Calculated properties

Q: What does r2SCAN with semicore states give for a Zn atom (bonded to 4 O at 1.93 to 1.99 Å) in amorphous Ga-Zn oxide (Ga:Zn = 1:2) (defect-free, quenched sample 3) (remark: such values missed their lab check; a learned potential made the glass)?
A: The ⁶⁷Zn quadrupolar coupling constant C_Q is -16.2 MHz.

Q: What does r2SCAN-D4/SMD//B3LYP-D4 give for Si-C bond rupture in the SiF3-CH2F model cluster by OH⁻(aq), representing a pristine or plasma-processed low-k film (1 M etchant, 3 more waters treated explicitly, associative channel) (remark: this method missed its lab check; the change with temperature is unreliable)?
A: The log10 of the pseudo-first-order Eyring rate constant per bond in s⁻¹ at 80 °C and 1 mol/L etchant is -5.6.

Q: What does DD-r2SCAN give for a technetium-on-indium substitution (TcIn) in bixbyite diindium trioxide (No. 206) (In site, CN = 6 (O), d_avg = 2.18 Å, M = 2 μB (q = +2), 3 μB (q = +1), metastable at q = +2)?
A: The mass-weighted atomic displacement between the relaxed +2 and +1 charge states is 1.68 amu^½ Å and the largest shift in atomic position between the relaxed +2 and +1 charge states is 0.14 Å.

Task: estimate the LAK on r2SCAN geometries result for a Zn atom (bonded to 4 O at 1.98 to 2.08 Å) in amorphous indium-zinc oxide (1:1 In:Zn) (no defects, quench #5) (remark: such values missed their lab check; a learned potential made the glass; the sign means little, as η is near 1).
Answer: ⁶⁷Zn quadrupolar coupling constant C_Q 16.1 MHz

Task: estimate the RPBE//rev-vdW-DF2 result for the decomposition of adsorbed Ir(acac)3 to adsorbed Ir(acac)2 and adsorbed acetylacetonate on the iridium (111) surface precovered with 15.5 zinc atoms per square nanometer (1.61 nm² cell, acac: acetylacetonate).
Answer: TS energy vs. gas-phase reactant 3.76 eV

Q: What does RPBE ΔSCF on r2SCAN+rVV10 geometries give for an O atom (in CO; bonded to C) of the adsorbed product of the step Ni(CO)4 → Ni(CO)3* + CO* on bare Rh(111) (coverage 1.01 per nm²) (remark: its lab check passed, but had no case like this; the product may have lower forms)?
A: The O 1s binding energy (referenced to the Fermi level, calibrated to one measured line) is 530.34 eV.

Task: estimate the HSE06 on r2SCAN geometries result for an O atom (neighbours Ga at 1.87 Å (which has 4 O), Ga at 1.93 Å (4 O), Ga at 1.94 Å (5 O); 2.69 Å from the defect) at an O vacancy (charge +2; the missing O was bonded to 1 In, 2 Ga and 1 Zn; nearest metals Zn at 2.2 Å, Ga at 2.3 Å, Ga at 2.3 Å, In at 2.5 Å and Ga at 3.3 Å) in a-In–Ga–Zn–O with cation ratio In:Ga:Zn = 2:3:1 (remark: such values missed their lab check; a learned potential made the glass; includes a lasting rearrangement of the glass).
Answer: electric quadrupole coupling constant C_Q of the O-17 nucleus 5.47 MHz and quadrupolar asymmetry parameter η_Q 0.59

Task: estimate the HSE06 on r2SCAN geometries result for an In atom (bonded to 6 O; to 7 O without the defect; 3.15 Å from the defect) at interstitial H (charge -1; as a hydroxyl; nearest metals Ga at 2.4 Å, In at 2.6 Å, Ga at 2.8 Å, In at 3.0 Å and In at 3.1 Å) in amorphous indium-gallium oxide (2:1 In:Ga) (remark: such values missed their lab check, which had only other elements; a learned potential made the glass; metals trap two of the electrons, and in HSE06 such forms are almost never as stable as charge +1).
Answer: quadrupole coupling constant C_Q of ¹¹⁵In 328 MHz

Task: estimate the r2SCAN molecular dynamics result for the recoil ejection of Hf from the surface of initially bare amorphous HfO2, then modified (O replaced by 2 Cl: 0.8 per nm²) (kick along the outward normal to the Hf atom, which has 5 Hf-O and 1 Hf-Cl bonds to the surface and lies 1.50 Å below the highest atom, 1.19 nm² cell at 0 K) (remark: not checked against measurements; may be off, as the trajectory didn't conserve energy well; it passes close to another atom; a learned potential made the glass).
Answer: threshold energy for recoil ejection of Hf in the form of HfClO2 18.6 eV

Task: estimate the HSE06 ΔSCF on r2SCAN+rVV10 geometries result for a Si atom (in Cl5Si2; bonded to 2 Cl and Si, and to O of the surface) of the adsorbed product of the step O-H* + Si2Cl6 → O-Si(SiCl3)Cl2* + HCl (SiCl3 = trichlorosilyl) on hydroxylated wurtzite ZnO(10-10), with 3.0 terminal OH, 3.0 bridging OH and 3.0 H2O per nm² (coverage 0.75 per nm²) (remark: not checked against measurements; the product may have lower forms).
Answer: ΔE_B(Si 2p3/2) relative to Si coordinated by 3 Cl and one Si in Si2Cl6 gas -2.09 eV

Task: estimate the r2SCAN on HSE06 geometries result for the magnesium–oxygen complex (Mg(Si)–O(i)) in 4H-carborundum (4H polytype, charge -1, spin 1/2, on the quasi-cubic site of Si, about Cs symmetry, nucleus: C with 4 Si at 1.86 to 1.90 Å, 2.83 Å from the atom with the most spin, mean of 2 alike).
Answer: ∫(ρ↑ − ρ↓) dV over the atom's Voronoi cell 0.038 electrons

Task: estimate the HSE06 (relaxed in HSE06) + transition-state theory with r2SCAN prefactors result for H_i in a-In-Ga-O (In:Ga = 1:2) (independent structural model 2 with 180 atoms) (remark: a learned potential made the glass; the activation energy is too high, to judge by measurements).
Answer: log10 D_eff [cm²/s] (T = 100 °C, E_F = CBM, trapping at q = -1) -16.8, log10 D_eff [cm²/s] (T = 200 °C, E_F = CBM, trapping at q = -1) -13.7, log10 D_eff [cm²/s] (T = 300 °C, E_F = CBM, trapping at q = -1) -11.6 and log10 D_eff [cm²/s] (T = 400 °C, E_F = CBM, trapping at q = -1) -10.2

Task: estimate the rev-vdW-DF2 result for CH3CH2OH* dissociation to CH3CHOH* and H* on the Mo(110) surface with 2.3 preadsorbed EtCp ligands per nm² (supercell area of 1.75 nm²) (remark: this method missed its lab check on clean surfaces' barriers; it binds differently on the clean surface; the clean surface's cell may differ in width).
Answer: TS energy shift, covered minus clean surface, gas-referenced 0.66 eV

Q: What does DD-PBE0 on HSE06 geometries give for the indium–vacancy complex (InGa–VN) in gallium mononitride (GaN) (charge +2, spin 1/2, about Cs symmetry, nucleus: Ga with 4 N at 1.92 to 1.99 Å, 6.33 Å from the atom with the most spin, mean of 2 alike)?
A: The e²qQ/h for ⁶⁹Ga is 14.7 MHz and the ∫(ρ↑ − ρ↓) dV over the atom's Voronoi cell is 0.002 electrons.

Q: What does PBE0-D3(BJ)/SMD//B3LYP-D4 give for the aqueous cleavage of the Ti-N bond of Ti(NH2)3-NHTi(NH2)3 (a cluster model of a nitrogen-rich nitride of Ti) by HO2⁻ (keeping its O-O bond) (3 further explicit waters, etchant at 1 mol/L, a path on which the metal first binds the new group) (remark: this method missed its lab check; the metal has fewer neighbors than in many solids, so may react far more easily than its film; the metal may hold too few waters; ωB97M-V's barriers on metals are below measured ones; forms with a further bridge, which can be much lower, were left out)?
A: The ΔG‡(25 °C, largest rise from reactants or any earlier minimum) is 37.0 kJ/mol and the log10 of the pseudo-first-order Eyring rate constant per bond in s⁻¹ at 25 °C and 1 mol/L etchant is 6.3.

Q: What does rev-vdW-DF2 give for the transition state for diffusion of H into the Al/Ru-terminated RuAl(110) surface (1.3 H atoms/nm², between its most stable site up to 2.15 Å deep and that 2.15 to 4.3 Å deep)?
A: The lower frequency of the two H modes orthogonal to the reaction coordinate in a rigid host is 1296 1/cm and the wavenumber ν̃ of the higher of two localised H modes across the path in a static lattice is 1567 1/cm.